DFT results

## amorphous HfO₂ with 6.7 OH/nm², reaction O-[C2H6ClSi]* + Hf(NMe2)4 → O-Hf(NMe2)3* + [C2H6ClSi]NMe2 (Hf(NMe2)4 = tetrakis(dimethylamido)hafnium) at a full inhibitor layer of dichlorodimethylsilane (bound by SiMe2Cl2 + H* → SiC2H6Cl* + HCl; 3.3 per nm²), less one molecule per cell,, 1.19 nm² cell
optB88-vdW//r2SCAN+rVV10 results
remark: not checked against measurements; one patch of a glass that a learned potential made
E(adsorbed products) − E(separated reactants): -0.08 eV
overall reaction energy, separated reactants to separated products: -0.60 eV

## bare amorphous Al2O3, tetrakis(tert-butoxo)hafnium adsorbed, 1.11 nm² cell
HSE06-D3(BJ)//r2SCAN+rVV10 results
remark: not checked against measurements; crowded by its periodic images; one patch of a glass that a learned potential made
E_ads of the molecule (negative = bound): -4.00 eV

## amorphous SiO₂ with 4.1 OH/nm², reaction [C7H5O2]* + MoCl5 → Cl* + [C7H5O2]MoCl4 at a full inhibitor layer of benzoic acid (bound by PhCOOH + OH* → C7H5O2* + H2O; 3.4 per nm²), 1.45 nm² cell, gas at 10 Pa
transition-state theory on HSE06-D3(BJ)//r2SCAN+rVV10 results
remark: not checked against measurements; one patch of a glass that a learned potential made; the slab has a lower form; with estimated vibrations
Arrhenius Ea of the reaction from the adsorbed state at 400 °C: 2.28 eV
lg(k/s⁻¹) for the reaction starting from the adsorbed state, 400 °C: -4.9
log10(k_−1/s⁻¹) for the reverse step at 400 °C: -6.1
Arrhenius-form activation energy for release of the gaseous product from the surface at 400 °C: 1.01 eV
400 °C desorption rate constant of the gaseous product, as log10(k/s⁻¹): 11.0
log10 of the reaction probability per surface collision at 400 °C: -16.3

## pristine Mo(110), reaction Ru(acac)2(CO)2 → C12H13O6Ru* + H* (by C-H scission; Ru(acac)2(CO)2 = bis(acetylacetonato)dicarbonylruthenium), 1.54 nm² cell, gas at 10 Pa
transition-state theory on r2SCAN+rVV10 results
remark: this method missed its lab check on sticking probabilities; a lower path may exist; the adsorbed molecule has a nearly broken bond; with estimated vibrations
log10 of the site-normalised net rate (s⁻¹) at 150 °C, parallel reactions not considered: 4.1
log10 of the site-normalised net rate (s⁻¹) at 250 °C, parallel reactions not considered: 4.1
log10 of the site-normalised net rate (s⁻¹) at 350 °C, parallel reactions not considered: 4.0
log10 of the site-normalised net rate (s⁻¹) at 450 °C, parallel reactions not considered: 4.0

## Si₀.₅Ge₀.₅(100)-(2×1) slab with one H adsorbed on each atom of the surface dimers, reaction Si-H* + Hf(NEtMe)4 → Si-NEtMe* + HfH(NEtMe)3 (Hf(NEtMe)4 = tetrakis(ethylmethylamido)hafnium), 1.22 nm² cell, gas at 10 Pa
transition-state theory on rev-vdW-DF2//r2SCAN+rVV10 results
remark: this method missed its lab check on sticking probabilities; a lower path may exist; crowded by its periodic images; one random arrangement of the alloy; with estimated vibrations
lg(k/s⁻¹) for the reaction starting from the adsorbed state, 250 °C: 4.0

## a-MoO₃ surface (4.1 OH nm⁻²) representing the native oxide of molybdenum, reaction O-H* + Ru(EtCp)2 → O-Ru(EtCp)* + EtCpH (Ru(EtCp)2 = bis(ethylcyclopentadienyl)ruthenium) at a full inhibitor layer of bis(dimethylamino)dimethylsilane (bound by SiMe2(NMe2)2 + H* → SiC4H12N* + C2H7N; 2.0 per nm²), less one molecule per cell,, 1.46 nm² cell
r2SCAN+rVV10 results
remark: not checked against measurements; from a constrained structure, not a true saddle; one patch of a glass that a learned potential made
energy of the transition state with respect to the separated reactants: 0.87 eV
TS energy on the inhibited surface relative to that on the uninhibited surface, each at its best site: 1.00 eV

## amorphous WO3 with 4.1 OH per nm² (a model of tungsten's native oxide), reaction [C2H3O2]* + MoCl5 → Cl* + [C2H3O2]MoCl4 at a full inhibitor layer of acetic acid (bound by AcOH + OH* → C2H3O2* + H2O; 3.4 per nm²), 1.46 nm² cell
r2SCAN+rVV10 results
remark: not checked against measurements; from a constrained structure, not a true saddle; one patch of a glass that a learned potential made
energy of the transition state with respect to the separated reactants: 0.66 eV
activation barrier from the adsorbed state: 1.79 eV

## pristine W(110), MoCl5 adsorbed on a full inhibitor layer of (dimethylamino)dimethyl(3,3,3-trifluoropropyl)silane (bound by SiMe2(C2H4CF3)(NMe2) → SiC6H13NF3* + CH3*; 1.3 per nm²), 1.48 nm² cell
r2SCAN+rVV10 results
remark: not checked against measurements; the inhibitors move aside, over an unknown barrier
E_ads of the molecule (negative = bound): -5.93 eV

## amorphous InGaZnO₄ with 6.9 OH/nm², reaction O-H* + Ru(PhEt)(Et-chd) → O-Ru(PhEt)(Et-chd·H)* (Ru(PhEt)(Et-chd) = (1-ethyl-1,4-cyclohexadiene)(ethylbenzene)ruthenium), 1.16 nm² cell, gas at 10 Pa
transition-state theory on rev-vdW-DF2//r2SCAN+rVV10 results
remark: this method missed its lab check on sticking probabilities; a lower path may exist; crowded by its periodic images; one patch of a glass that a learned potential made; the product can fall back, so it assumes a further step that takes 1 s; the slab has a lower form
log10 of the site-normalised net rate (s⁻¹) at 150 °C, parallel reactions not considered: -9.4
log10 of the site-normalised net rate (s⁻¹) at 250 °C, parallel reactions not considered: -10.7
log10 of the site-normalised net rate (s⁻¹) at 350 °C, parallel reactions not considered: -11.6
log10 of the site-normalised net rate (s⁻¹) at 450 °C, parallel reactions not considered: -12.3

## bare cubic TaN(100), distorted, reaction Ta(NMe2)5 → Ta(NMe2)4* + NMe2* (Ta(NMe2)5 = pentakis(dimethylamido)tantalum) at a full inhibitor layer of bis(dimethylamino)dimethylsilane (bound by SiMe2(NMe2)2 → SiC4H12N* + C2H6N*; 1.3 per nm²), less one molecule per cell,, 1.54 nm² cell
optB88-vdW//r2SCAN+rVV10 results
remark: not checked against measurements; from a constrained structure, not a true saddle; its electronic state is in doubt; the ideal slab's distortion is peculiar to this cell
energy of the transition state with respect to the separated reactants: -1.75 eV
activation barrier from the adsorbed state: 0.08 eV
TS energy on the inhibited surface relative to that on the uninhibited surface, each at its best site: 0.59 eV

## Si(100)-(2×1) surface with one NH₂ and one H per dimer and all NH₂ groups aligned on one side of the row, reaction [C4H9S]* + HfCl4 → Cl* + [C4H9S]HfCl3 at a full inhibitor layer of butanethiol (bound by BuSH + NH2* → C4H9S* + NH3; 3.4 per nm²), less one molecule per cell,, 1.18 nm² cell, gas at 10 Pa
transition-state theory on rev-vdW-DF2//r2SCAN+rVV10 results
remark: not checked against measurements; an unconfirmed saddle; with estimated vibrations
Arrhenius Ea of the reaction from the adsorbed state at 250 °C: 1.28 eV
lg(k/s⁻¹) for the reaction starting from the adsorbed state, 250 °C: 0.8
log10(k_−1/s⁻¹) for the reverse step at 250 °C: 7.8
log10 of the reaction probability per surface collision at 250 °C: -5.4

## clean (100) surface of TiN, reaction [C3H4F3S]* + Ru(tmm)(CO)3 → [C3H4F3S]Ru(tmm)(CO)2* + CO (Ru(tmm)(CO)3 = tricarbonyl(trimethylenemethane)ruthenium) at a full inhibitor layer of CF3C2H4SH (bound by CF3C2H4SH → C3H4SF3* + ½ H2; 5.6 per nm²), less one molecule per cell,, 1.78 nm² cell, gas at 10 Pa
transition-state theory on optB88-vdW//r2SCAN+rVV10 results
remark: not checked against measurements; from a constrained structure, not a true saddle; its electronic state is in doubt; with estimated vibrations
lg(k/s⁻¹) for the reaction starting from the adsorbed state, 250 °C: -33.3

## pristine Co(0001), reaction Ru(acac)3 → C15H20O6Ru* + H* (by C-H scission; Ru(acac)3 = tris(acetylacetonato)ruthenium), 1.47 nm² cell, gas at 10 Pa
transition-state theory on rev-vdW-DF2//r2SCAN+rVV10 results
remark: this method missed its lab check on sticking probabilities; a higher saddle may lie on the way; with estimated vibrations
log10(k_−1/s⁻¹) for the reverse step at 250 °C: 7.1
log10 of the reaction probability per surface collision at 250 °C: 0.0

## pristine Ta(110), tricarbonyl(trimethylenemethane)ruthenium adsorbed, 1.23 nm² cell
r2SCAN+rVV10 results
remark: the adsorbed molecule has a nearly broken bond
dipole moment change per cell upon adsorption (positive end outward = positive): 0.29 e Å
ΔWF upon adsorption: -0.45 eV
zero-point energy (ZPE) contribution to the adsorption energy: -0.22 eV
molar entropy of adsorption (harmonic) at 250 °C and 1 bar: -237 J/(mol K)

## bare Pnma-NiSi(010) (b < a, c), reaction Ru(EtCp)2 → Ru(EtCp)* + EtCp* (Ru(EtCp)2 = bis(ethylcyclopentadienyl)ruthenium) at a full inhibitor layer of aniline (bound by aniline → C6H6N* + H*; 2.7 per nm²), less one molecule per cell,, 1.13 nm² cell, gas at 10 Pa
transition-state theory on rev-vdW-DF2//r2SCAN+rVV10 results
remark: not checked against measurements; from a constrained structure, not a true saddle; the slab has a lower form; with estimated vibrations
log10(k_−1/s⁻¹) for the reverse step at 250 °C: -2.9
log10 of the reaction probability per surface collision at 250 °C: -8.0

## hydroxylated monoclinic ZrO2(-111), with 4.5 bridging OH per nm², carrying the product of O-H* + Mo(MeCp)(CO)2(NO) → O-Mo(CO)2(NO)* + MeCpH, reaction Mo(CO)2(NO)* + H2 → MoH(CO)2(NO)* + H* (with that H on an atom that held the fragment), 1.33 nm² cell
r2SCAN+rVV10 results
remark: the reference surface relaxed to a lower form
Bader charge of the reacting O atom at the transition state: -1.23 e
Bader charge of the reacting Mo atom at the transition state: 1.72 e